Li2MgTa2Nb2O8 (space group P2/m), (001) face
functional: DFT-r2SCAN
remark: may be polar
γ_surf: 1.89 J/m^2

ThMg2Bi2 (space group P-3m1), (10-10) surface
functional: DFT-r2SCAN
γ_surf: 0.48 J/m^2